CdIn2GeO6 (space group P-6m2), at 10 GPa | r2SCAN | V/N: 12 Å³ per atom
Zr3HfO8 (space group Pmm2), +3% uniaxial strain along [001] | rSCAN | computed direct gap E_g,dir: 4.817 eV
Hf3N4 (trihafnium tetranitride) (space group I-43d), (001)-plane biaxial strain: +2.4%, cell clamped out of plane | SevenNet-l3i5 (machine-learned potential) | total energy per atom referenced to zero strain: 15.96 meV/atom | average in-plane normal stress (+ tensile, − compressive): 6.768 GPa
Sn2Ge5Si (space group I-42m), biaxially strained by -1% in the (001) plane | GFN1-xTB (tight binding) | total energy per atom referenced to zero strain: 1.495 meV/atom | average in-plane normal stress (+ tensile, − compressive): -0.910 GPa
TiTaNbN3 (space group P3m1) | WC | D(E) averaged from about 0.2 eV below to about 0.2 eV above E_F: 0.417 states/eV per atom
Cd2SnSe2Te (space group I4/mmm) | r2SCAN | D(E) averaged from about 0.2 eV below to about 0.2 eV above E_F: 0.181 states/eV per atom
β-trisilicon tetranitride (space group P63/m), biaxially strained by +2% in the (10-10) plane | PW91 | harmonic mean of the directional hole effective masses: 0.987 m0
Fe2LuSi2 (space group I4/mmm) | SevenNet-l3i5 (machine-learned potential) | V/N: 15 Å³ per atom
Ba2YNbO6 (barium yttrium niobate) (space group P4/mmm) | PBE (remark: doubtful: the gap is so narrow that the bands may be inverted) | harmonic mean of the directional hole effective masses: 0.735 m0
GaScO3 (space group R3c) | PBEsol (remark: without LO-TO splitting) | highest optical phonon frequency at Γ: 643 cm⁻¹
RuCoNi2Si8 (space group P2/m), biaxially strained by -2% in the (001) plane | LDA | unit-cell edge length a: 6.504 Å | length of lattice vector b: 3.697 Å | c-axis lattice parameter: 6.731 Å | theoretical density: 5.462 g/cm^3 | average distance from each atom to its closest neighbor: 2.282 Å | min. Si–1NN distance: 2.258 Å
InGaAs2 (space group P3m1) | MACE-MPA-0+D3(BJ) (machine-learned potential) | lowest zone-center optical phonon frequency (negative if imaginary): 46.81 cm⁻¹
TiRuO4 (space group Pmn21), -0.75% uniaxial strain along [001] | PBEsol | magnetization M: 0.0 μ_B/atom
BaSrZr2O6 (space group P4/mmm), 2 GPa | PBE | computed electronic band gap: 3.2 eV
Ge2InSbSe5 (space group R3m) | rev-vdW-DF2 | formation energy from the elements: -0.3 eV per atom
Ba2ZrSnO6 (space group P4/mmm) | PBEsol | lowest zone-center optical phonon frequency (negative if imaginary): 82.28 cm⁻¹ | one-third of the trace of the high-frequency dielectric tensor: 4.700 | directionally averaged long-wavelength refractive index: 2.168 | n_e − n_o: -0.007
rutile nickel difluoride | PBEsol (remark: without LO-TO splitting) | highest optical phonon frequency at Γ: 494 cm⁻¹
Fe2CoNi (space group I-4m2), -2.4% uniaxial strain along [110] | PBEsol | unit-cell edge length a: 3.424 Å | c-axis lattice parameter: 7.304 Å | theoretical density: 8.896 g/cm^3 | average distance from each atom to its closest neighbor: 2.392 Å | min. Co–1NN distance: 2.392 Å | longest Co–X distance (X = first-shell neighbor): 2.503 Å
InGaAl2Sb4 (space group Pmm2), 4 GPa | PBE | m_e*: 0.14 m0
Sc3InN4 (space group C2/m), 3 GPa | PBE | lowest zone-center optical phonon frequency (negative if imaginary): 133.4 cm⁻¹ | one-third of the trace of the high-frequency dielectric tensor: 9.630 | directionally averaged long-wavelength refractive index: 3.103
HfTa3Si4 (space group Pm) | PET-OMAD-S (machine-learned potential) | K_0: 176 GPa
ThRu2 (space group Fd-3m) | PBEsol | theoretical density: 13.30 g/cm^3 | average distance from each atom to its closest neighbor: 2.830 Å | unit-cell edge length a: 7.569 Å | avg. NN distance at the Ru site (6 neighbors): 2.676 Å [measured: a = 7.649 Å (MgCu2 type)]
Sc2AlN3 (space group P-3m1) | PBE | one-third of the trace of the high-frequency dielectric tensor: 9.284
Bi5SbTe9, two-dimensional crystal | PBE | m_e*: 0.09 m0